Simulation summary

| formula | symmetry | method | volume [A^3/atom] |
|---|---|---|---|
| tetragonal BiLaY | P4/nmm | PBEsol | 31 |
| monoclinic N2Sc4Se3 | C2/m | r2SCAN | 19 |